Simulation summary

Li2Al2W3TeO16 in Cmm2, neutral O vacancy / DFT (r2SCAN) / net moment change per monovacancy (ΔM$_{vac}$): 0.00 μ_B
ZnGeN$_2$(010) surface in Pmc2$_1$, no. 26 / DFT (r2SCAN) / valence band maximum below the vacuum level: 5.31 eV
InAl$_2$Sb$_3$ in P$\bar{4}$m2, no. 115 / r2SCAN+rVV10 / density ρ: 4.78 g cm⁻³ / energy relative to competing phases: 9 meV/atom / cohesive energy E$_c$: 3.30 eV/atom
BiIrMo$_3$O$_{12}$ in R$\bar{3}$, no. 148 / DFT (r2SCAN) / density ρ: 4.34 g cm⁻³ / energy relative to competing phases: 38 meV/atom / cohesive energy E$_c$: 5.33 eV/atom
Mg$_{15}$OsBr$_6$Cl$_{26}$ in C2/m, no. 12 / hybrid DFT (HSE06) / computed E$_{gap}$: 3.76 eV
Li$_4$Ca$_3$AlPN$_6$ in P2/m, no. 10 / hybrid DFT (HSE06) / computed direct band gap: 3.24 eV
CoMoTeO$_6$ in P2$_1$2$_1$2, no. 18, scheme: MBD-FI, parts: layers / HSE06+TS (on r2SCAN+U+rVV10's structures) / interlayer binding energy at the HSE06+TS level: 32.9 meV Å⁻²
Cr$_8$AlGe$_2$C$_4$ in P$\bar{6}$m2, no. 187 / DFT (r2SCAN) / site magnetic moment (max.): 2.12 μ_B / μ_0M_s: 0.15 T / absolute value of the spin polarization at E$_F$: 25 %
Sr$_2$LaSb$_3$O$_{11}$ in Pn$\bar{3}$, no. 201 / hybrid DFT (HSE06) / computed E$_{gap}$: 0.86 eV
RbBiO$_3$ in R$\bar{3}$, no. 148 / the study of doping limits (r2SCAN, against HSE06's band edges) / p-type dopability limit above the valence band edge: 1.85 eV / n-type pinning energy below the CBM: -1.26 eV
Cs3Mg2Cl7 in I4/mmm / DFT (r2SCAN) / density ρ: 3.28 g cm⁻³ / energy relative to competing phases: 10 meV/atom / cohesive energy E$_c$: 3.48 eV/atom
Ti$_5$Pd$_{25}$Te$_8$ in I4/m, no. 87 / DFT (r2SCAN) / magnetic moment: 0.00 Bohr magnetons per atom
(AsH3)(H2S)7(As4S4)4 in P1 / r2SCAN+rVV10, without spin-orbit coupling, over all directions / electron band mass: 2.21 m_e
TiWFe$_4$Al$_2$(111) surface in P4/mmm, no. 123, spin-unpolarized / DFT (r2SCAN) / WF: 4.14 eV
NdThNi$_4$(0001) surface in P6/mmm, no. 191, spin-unpolarized / DFT (PBEsol) / γ$_{surf}$: 1.54 J m-2
Cu$_2$ReCl$_6$ in P2$_1$/c, no. 14 / r2SCAN+rVV10 / B$_0$: 25 GPa